DFT results

According to r²SCAN, a (100)-oriented surface of Ir$_{2}$CaSiGe (P4/nmm) (d$_{slab}$ = 4.1 Å) has a surface energy of 1.44 J/m2.
At the PBEsol level, a (101) surface slab of Ta$_{3}$B$_{2}$ (≈9 Å thick, Ta → Hf substitution at the outermost Ta sites) shows a mean distance to the nearest neighbour of 2.177 Å, a height between the outermost atoms of 8.141 Å and a distance from a replaced site to the nearest atom of the rest of the film of 2.372 Å.
At the GAM level, Sn substituting for Pt in A15 Mo3Pt (Pm-3n) (1 in 8) shows a substitution energy of -0.14 eV.
At the PBEsol level, Pt$_{9}$NbZr$_{2}$ (P4/mmm) (remark: doubtful: the average over energy may be far from the value at the Fermi level itself, and can even change the other way) shows a density of states within about 0.4 eV of the Fermi level of 0.676 states/eV per atom.
According to SevenNet-l3i5 (machine-learned potential), RhKF$_{6}$ (R$\bar{3}$) has a volume of 15.5 Å³/atom.
At the N12 level, neutral antisite Ca on the Ag sublattice in AgPt$_{3}$Ca$_{4}$ (R$\bar{3}$m) (32 atoms/cell) shows a density of states within about 0.4 eV of the Fermi level of 0.363 states/eV per atom.
According to PBEsol, In2V2O7 (C2/m) (remark: without LO-TO splitting) has a highest zone-center phonon frequency of 760 cm-1.
At the MACE-MPA-0+D3(BJ) (machine-learned potential) level, CuScBaSe$_{3}$ (Cmcm) shows a bulk modulus of 53 GPa.
At the HSE06 level, KTlCl2 (R3m) shows a calculated smallest direct gap of 4.894 eV.
At the HSE06 level, the neutral Sb vacancy (site 1 of 3) in Al$_{2}$In$_{2}$PSb$_{3}$ (Pm) (32 atoms/cell) shows a calculated widest gap near the Fermi level of 0.382 eV and a calculated gap between filled and empty levels of 0.000 eV.
According to SG4, a neutral V vacancy in V3Mo4 (R-3) (28-atom cell, Mo-rich) (remark: doubtful: it includes the strain energy of another functional's geometry) has a formation energy of 3.69 eV.
At the MEAM (force field) level, Fe$_{4}$Mn$_{3}$ (I4mm) shows a volume of 12.1 Å³/atom.